Calculated properties

Compound; System; Method; Remark; Transition level above valence band of Si0.75Ge0.25 (+1/0) [eV]; Transition level above valence band of Si0.75Ge0.25 (0/-1) [eV]
interstitial H near the interface of nitrided SiO2 on Si0.75Ge0.25(110) strained to Si; amorphous SiO2 layer, 5.1 Å away from interface 2, bonded to 1 oxygen when the charge is +1 and to 1 silicon when it is -1; r²SCAN; "one site in one model; one charge is only metastable; its depth differs with its charge; the same calculation in HSE06 missed its lab check"; 1.10; -0.74